DFT results

Within revPBE, SnSi5Ge6 (P-4m2) is found to have a volume per atom of 23.6 A^3/atom.
Sc$_{2}$InAlN$_{4}$ (P4/mmm, No. 123) (-1% [001] uniaxial strain) was studied in PET-OMAD-S (machine-learned potential), where its volume per atom equals 10.9 A^3/atom.
Within PET-MAD-S 1.6 (machine-learned potential), Ge$_{3}$Si (Cm, No. 8) (+1.5% equibiaxial strain in (001)) is found to have a volume per atom of 22.6 A^3/atom.
Within r²SCAN, Ca$_{5}$ZnO$_{6}$ (P2/m, No. 10) is found to have a volume per atom of 13.2 A^3/atom.